{"formula": "dissociation of CF3Br into CF2Br and F in the gas phase", "xc": "CCSD(T)//ωB97X-D3(BJ)", "remark": "not checked against measurements", "bond cleavage energy at 0 K [eV]": 5.20}
{"formula": "the gas-phase dissociation Bi(vinyl) → Bi + C2H3", "xc": "r²SCAN-D4//ωB97X-D3(BJ)", "remark": "not checked against measurements", "bond cleavage energy at 0 K [eV]": 2.04}
{"formula": "gas-phase dissociation AsH2(NEt2) → AsH(NEt2) + H", "xc": "CCSD(T)//ωB97X-D3(BJ)", "remark": "not checked against measurements", "bond cleavage energy at 0 K [eV]": 2.82}
{"formula": "gas-phase dissociation CuCl(SMe2) → CuCl + Me2S", "xc": "r²SCAN-D4//ωB97X-D3(BJ)", "remark": "not checked against measurements", "bond cleavage energy at 0 K [eV]": 2.06}
{"formula": "the gas-phase dissociation IrO2Cl → IrOCl + O", "xc": "r²SCAN-D4//ωB97X-D3(BJ)", "remark": "not checked against measurements", "bond cleavage energy at 0 K [eV]": 5.23}
{"formula": "dissociation of GaCl3(CO) into GaCl2(CO) and Cl in the gas phase", "xc": "ωB97M-V//ωB97X-D3(BJ)", "remark": "not checked against measurements", "bond cleavage energy at 0 K [eV]": 4.25}
{"formula": "dissociation of InHF2 into InHF and F in the gas phase", "xc": "ωB97M-V//ωB97X-D3(BJ)", "remark": "not checked against measurements", "bond cleavage energy at 0 K [eV]": 4.78}
{"formula": "gas-phase dissociation ZnH(OtBu) → Zn(OtBu) + H", "xc": "ωB97M-V//ωB97X-D3(BJ)", "remark": "not checked against measurements", "bond cleavage energy at 0 K [eV]": 3.49}
{"formula": "dissociation of TaHF4 into TaHF3 and F in the gas phase", "xc": "PBE0-D3(BJ)//ωB97X-D3(BJ)", "remark": "not checked against measurements", "bond cleavage energy at 0 K [eV]": 5.94}
{"formula": "dissociation of NiHF into NiF and H in the gas phase", "xc": "ωB97M-V//ωB97X-D3(BJ)", "remark": "not checked against measurements", "bond cleavage energy at 0 K [eV]": 2.76}
{"formula": "gas-phase dissociation Sn(nBu)Cl3 → SnCl3 + nBu", "xc": "PBE0-D3(BJ)//ωB97X-D3(BJ)", "remark": "not checked against measurements", "bond cleavage energy at 0 K [eV]": 2.73}
{"formula": "the gas-phase dissociation HfCl4(OMe2) → HfCl4 + Me2O", "xc": "r²SCAN-D4//ωB97X-D3(BJ)", "remark": "not checked against measurements", "bond cleavage energy at 0 K [eV]": 0.70}
{"formula": "the gas-phase dissociation C2H5I → CH3CHI + H", "case": "parent molecule: iodoethane", "xc": "ωB97M-V//ωB97X-D3(BJ)", "remark": "not checked against measurements", "bond cleavage energy at 0 K [eV]": 4.17}
{"formula": "reaction RuI2(CO)4(g) → RuI2(CO)3(g) + CO(g)", "xc": "PBE0-D3(BJ)//ωB97X-D3(BJ)", "remark": "not checked against measurements", "bond cleavage energy at 0 K [eV]": 1.38}
{"formula": "dissociation of IrOBr3 into IrOBr2 and Br in the gas phase", "xc": "ωB97M-V//ωB97X-D3(BJ)", "remark": "not checked against measurements", "bond cleavage energy at 0 K [eV]": 1.58}
{"formula": "gas-phase dissociation BH3(SMe2) → BH3 + Me2S", "xc": "CCSD(T)//ωB97X-D3(BJ)", "remark": "not checked against measurements", "bond cleavage energy at 0 K [eV]": 1.04}
{"formula": "gas-phase dissociation AuCl(CNMe) → Au(CNMe) + Cl", "case": "CNMe: methyl isocyanide", "xc": "r²SCAN-D4//ωB97X-D3(BJ)", "remark": "not checked against measurements", "bond cleavage energy at 0 K [eV]": 4.84}
{"formula": "gas-phase dissociation SnH(NMe2) → Sn(NMe2) + H", "xc": "r²SCAN-D4//ωB97X-D3(BJ)", "remark": "not checked against measurements", "bond cleavage energy at 0 K [eV]": 2.65}
{"formula": "reaction ReO(g) → Re(g) + O(g)", "xc": "r²SCAN-D4//ωB97X-D3(BJ)", "remark": "not checked against measurements; a ground state's spin is unsure; lacks the spin-orbit correction", "bond cleavage energy at 0 K [eV]": 5.51}
{"formula": "dissociation of SiFClBr2 into SiFClBr and Br in the gas phase", "xc": "B2GP-PLYP-D3(BJ)//ωB97X-D3(BJ)", "remark": "not checked against measurements", "bond cleavage energy at 0 K [eV]": 3.93}
{"formula": "reaction GeCl2(OH)(g) → GeCl2(g) + OH(g)", "xc": "r²SCAN-D4//ωB97X-D3(BJ)", "remark": "not checked against measurements", "bond cleavage energy at 0 K [eV]": 2.30}
{"formula": "reaction SiH2(OH)2(g) → SiH2(OH)(g) + OH(g)", "xc": "B2GP-PLYP-D3(BJ)//ωB97X-D3(BJ)", "remark": "not checked against measurements", "bond cleavage energy at 0 K [eV]": 5.56}
{"formula": "dissociation of HfOCl into HfCl and O in the gas phase", "xc": "ωB97M-V//ωB97X-D3(BJ)", "remark": "not checked against measurements", "bond cleavage energy at 0 K [eV]": 7.30}
{"formula": "the gas-phase dissociation AlCl2(NHMe) → AlCl(NHMe) + Cl", "xc": "r²SCAN-D4//ωB97X-D3(BJ)", "remark": "not checked against measurements", "bond cleavage energy at 0 K [eV]": 5.00}